{"formula": "TaNO", "sg": "C2/m", "xc": "HSE06+BSE", "binding energy of the lowest zero-momentum exciton [eV]": 0.305, "EX (lowest bright state) [eV]": 3.295, "index of refraction at 589 nm (excitons included)": 2.776}
{"formula": "CaCu2Te2", "sg": "P-3m1", "xc": "r²SCAN", "hole effective mass (harmonic mean over directions) [m₀]": 0.265}
{"formula": "Ra2Mg4Se3S3", "sg": "C2", "xc": "revM06", "calculated band gap [eV]": 4.26}
{"formula": "VW2", "sg": "I4/mmm", "xc": "r²SCAN", "volume per atom [Å³ per atom]": 14.9}
{"formula": "In2Ga2SeS3", "sg": "Pm", "xc": "PBEsol", "remark": "doubtful", "orientationally averaged electronic relative permittivity εr,∞": 8.587, "direction-averaged n(0)": 2.930}
{"formula": "Ca2PdAu", "sg": "Fm-3m", "case": "(110)-plane biaxial strain: +1%", "xc": "PBEsol", "lowest zone-centre optic mode frequency (negative when imaginary) [cm^-1]": 49.59}
{"formula": "RhZnSn", "sg": "F-43m", "xc": "HSE06", "volume per atom [Å³ per atom]": 18.7}
{"formula": "SrAg2S2", "sg": "I41/amd", "case": "+1% uniaxial strain along [110]", "xc": "PBEsol", "volume per atom [Å³ per atom]": 23.0}